Simulation summary

r²SCAN+rVV10 predicts that the reaction O-H* + SiMe2(NMe2)2 → O-SiMe2(NMe2)* + HNMe2 (SiMe2(NMe2)2 = bis(dimethylamino)dimethylsilane) on methylated a-SiO2 representing SiOCH, with surface densities of 2.8 nm⁻² for Si-CH3 and 1.4 nm⁻² for OH (1.45 nm² cell) (remark: this method missed its lab check on barriers; one patch of a glass that a learned potential made; the slab may have a lower form) has an activation barrier (from the adsorbed state) of 0.56 eV and a transition-state energy (relative to the separated reactants) of -0.36 eV. RPBE//r²SCAN+rVV10 gives the etch step (*Si)2(*SiCl)SiCl + HF(g) → (*Si)2SiClF + *SiHCl (HF breaking the Si-Si dimer bond) on Cl-terminated Si(100)-(2×1) (one Cl per dimer atom) (1.18 nm² cell) (remark: r2SCAN+rVV10 missed its lab check on barriers) an activation barrier (from the adsorbed state) of 2.05 eV, a transition-state energy (relative to the separated reactants) of 2.07 eV and a reverse barrier of 1.85 eV. RPBE//r²SCAN+rVV10 gives the etch step (*N)SiF3 + H2O(g) → *NH + SiF3(OH)(g) (H2O breaking the last Si-N back bond; once the site has reacted with 2 HF; the site also has a dative bond to *NH2) on a-Si3N4 surface model with 4.3 NH2 sites and 4.3 NH sites per nm² (at the Si that starts bonded to F at 1.61, F at 1.61, F at 1.63, N at 1.73 and N at 2.15 Å, whose 1.73 Å bond breaks, 1.16 nm² cell) (remark: r2SCAN+rVV10 missed its lab check on barriers; its edge-sharing tetrahedra may be unusually reactive; one patch of a glass that a learned potential made; one site of one small amorphous model; the surface is metastable, as it has a lower form) an activation barrier (from the adsorbed state) of 1.39 eV, a transition-state energy (relative to the separated reactants) of 1.32 eV and a reverse barrier (from the adsorbed products) of 2.16 eV. r²SCAN+rVV10 predicts that the reaction F* + H* → HF(g) (recombinative desorption) at two bonded surface atoms (Si-F and Ge-H) on otherwise hydrogen-terminated Si(110) surface (1.25 nm² cell) (remark: this method missed its lab check on barriers) has an activation barrier of 2.79 eV, a reverse barrier (from the adsorbed products) of 0.16 eV and an overall barrier (largest rise from any state to a later one, desorption included) of 2.89 eV.